Computed values

Calculations on the etch step HCl(g) → Cl (on 1 Ge) + H (on 1 O) (HCl splitting its H-Cl bond, starting over Ge and O) on bare rutile GeO2(110) (1.07 nm² cell) with RPBE//r2SCAN+rVV10 (remark: not checked against measurements; sensitive to the slab's thickness) yield a reaction energy from separated reactants to product of -0.93 eV. Calculations on CH3CH(CH3)CH3* → CH3CH(CH2)CH3* + H* on the Al-terminated Al3Ti(110) surface with r2SCAN+rVV10//rev-vdW-DF2 (remark: the same calculation in rev-vdW-DF2 missed its lab check) yield an activation energy (Ea) relative to the adsorbed reactant state of 1.74 eV and a transition-state energy referenced to the vapor-phase reactant of 1.41 eV. With r2SCAN+rVV10, we obtain for the reaction O-H* + SiH3(NiPr2) → O-SiH3* + HNiPr2 (first ligand exchange) on Si(100)-(2×1) fully terminated by H–Si–Si–OH dimers, all oriented the same way along the row (1.18 nm² cell) a TS bond length of the new H-N bond of 1.06 Å, a TS bond length of the new Si-O bond of 2.39 Å, a saddle-point distance R(O···H) of the bond broken in the reaction of 1.60 Å and a saddle-point distance R(Si···N) of the bond broken in the reaction of 1.86 Å. With optB88-vdW//rev-vdW-DF2, we obtain for ring-closed CH2CH2CH2CH2CH2CH2 adsorbed on the silicon-terminated (110) face of Mo3Si (remark: the same calculation in rev-vdW-DF2 missed its lab check on binding energies) a Gibbs free energy change on adsorption (harmonic) at 200 °C and 10 Pa of 0.50 eV, a Gibbs free energy change on adsorption (harmonic) at 300 °C and 10 Pa of 0.72 eV and a Gibbs free energy change on adsorption (harmonic) at 400 °C and 10 Pa of 0.95 eV. With dielectric-dependent range-separated hybrid r2SCAN, we obtain for W substitutional at the Pt site of freestanding single-layer 1T-PtSe2 (remark: such values missed their lab check) a (+/0) level relative to the valence band maximum of 1.00 eV, a (+/0) level's depth below the conduction band minimum of 1.48 eV, an absolute (+1/0) transition level (vacuum level = 0) of -5.45 eV, a (0/-) level relative to the valence band maximum of 1.83 eV, a (0/-) level's depth below the conduction band minimum of 0.64 eV and an absolute (0/-1) transition level (vacuum level = 0) of -4.61 eV. With DFT (PBEsol), we obtain for hcp Ru (10-12)[1-210] symmetric tilt grain boundary containing Mn (one solute atom per 0.69 nm²) (remark: only its sign in r2SCAN was checked against measurements) a free-surface minus interface segregation energy per solute atom (Rice-Wang, negative = embrittling), with the solute at its as-cleaved surface site of 0.38 eV. Calculations on a Zn atom (bonded to 4 O; 3.96 Å from the defect) at an O vacancy holding one H (charge +1; as H on metal; the missing O was bonded to 1 In, 1 Ga and 1 Zn; nearest metals Ga at 2.0 Å, Zn at 2.0 Å, In at 2.5 Å, Zn at 3.2 Å and In at 3.4 Å) in glassy InGaZnO4 with r2SCAN meta-GGA (remark: such values missed their lab check; a learned potential made the glass; the sign means little, as η is near 1) yield a QCC C_Q for Zn-67 of -20.5 MHz and a quadrupole asymmetry parameter η of 0.90. Calculations on one Ne atom in Nb2O5 with an amorphous structure (at one cell's bottleneck, in a ring of 7 Nb and 7 O atoms, centred 1.89 Å from the nearest atom of the undisturbed glass, closest contact Ne to O 2.26 Å, at the transition state) with r2SCAN+rVV10 (remark: a learned potential made the glass) yield a q_Bader(Ne) of -0.04 e, a maximum displacement magnitude among the glass matrix atoms of 0.46 Å and an E_strain (glass) of 0.50 eV. With HSE06 on r2SCAN+rVV10 geometries, we obtain for h-BN-like GaN with 16.7% Lu substitution on the cation sublattice, layers constrained to be planar (clamped to the wurtzite phase's (0001) plane at +1% biaxial strain, one quasi-random Ga40Lu8N48 cell) (remark: not checked against measurements) a ΔEv (Ev minus that of the wurtzite film, anion-referenced) of 0.57 eV and a conduction band offset (this phase's CBM minus the wurtzite film's, aligned on the anions) of 0.22 eV. Calculations on NH2 adsorbed on the bare (110) facet of Mo (coverage 0.89 per nm², intact) with r2SCAN+rVV10 yield an E_def,surf of 0.14 eV, a deformation energy of the adsorbate of 0.02 eV, an E_int between the deformed adsorbate and surface of -3.95 eV, an adsorption energy contribution from nonlocal vdW correlation of -0.16 eV, a ΔZPE of adsorption of 0.19 eV and a highest harmonic ν̃ of the adsorbate of 3507 cm-1. Calculations on the aqueous cleavage of the Si-O bond of Si(OSi(OH)3)2(OH)-OSi(OH)3 (a cluster model of SiO2) by HF with H3O⁺ (3 further explicit waters, etchant at 1 mol/L, its parts already together, associative path) with LC-ωPBE-D3(BJ)/SMD//B3LYP-D4 (remark: this method missed its lab check; the change with temperature is unreliable) yield a log10(k_Eyring/s⁻¹) per bond at 80 °C with 1 mol/L pre-associated etchant of 0.8. Calculations on the silicon nitride wet-etch step in which aqueous HF with acetic acid breaks the Si-N bond of the model cluster Si(NH2)3-N(SiH3)2 (3 further explicit waters, etchant at 1 mol/L, its parts already together, associative path) with r2SCAN-D4/SMD//B3LYP-D4 (remark: this method missed its lab check) yield a Gibbs free energy change from the separated reactants to the fourth intermediate (an adduct) at 25 °C of -70.0 kJ mol⁻¹, a ΔG (separated reactants → TS5, H transfer, T = 25 °C) of -55.1 kJ mol⁻¹, a relative Gibbs energy of intermediate 5 (adduct, 25 °C, separated reactants = 0) of -60.0 kJ mol⁻¹, a relative free energy of TS6 (Si-N scission, 25 °C, isolated reactants = 0) of -41.3 kJ mol⁻¹ and a G_rel of the product complex (25 °C, reference: infinitely separated reactants) of -120.1 kJ mol⁻¹. With PBEsol ΔSCF on r2SCAN geometries, we obtain for the point defect B_i in cubic boron nitride (charge +1, atom: B with 1 B at 1.43 Å and 2 N at 1.43 Å, part of the defect) (remark: such values missed their lab check, which had only other elements) a B 1s core-level shift relative to the perfect crystal of -0.79 eV. Calculations on the H_i-As_Si associate in alpha-quartz silica (P3221, trigonal) (in its lowest form at each charge) with HSE06 hybrid DFT (remark: the pair may not be bound; not checked against measurements) yield a lowest principal value of the force dipole tensor at defect charge q = -2, Fermi level at the top of the valence band (positive when it dilates the crystal) of -5.7 eV, a second-largest principal value of the elastic dipole tensor Pij at q = -2 with the Fermi level at the valence band edge (positive sign for expansion) of 8.4 eV and a most positive principal value of the elastic dipole tensor for charge state -2, Fermi level pinned at the VBM (positive for an expansive defect) of 16.6 eV. Calculations on the H-elimination step cyclo[C(O)CH2CHCHCHCH2CH2CH]* → cyclo[C(O)CH2CHCHCHCHCH2CH]* + H* on an Cu(111) slab with RPBE//rev-vdW-DF2 yield an activation energy (Ea) relative to the adsorbed reactant state of 0.87 eV. Calculations on the reaction GeH2* → GeH* + H* (decomposition of an adsorbed fragment; the group's H moves to a surface Si atom that is two bonds from its site) bridging the two atoms of one dimer (Si and Si) on otherwise bare Si0.5Ge0.5(001)-2×1 surface, biaxially strained by −2.0% to match the in-plane lattice of Si (2.36 nm² cell) with r2SCAN+rVV10 (remark: not checked against measurements; one random arrangement of the alloy) yield a reaction energy (ΔE_rxn) of -0.17 eV and an energy of reaction to the product, lowest-energy site found of -0.35 eV.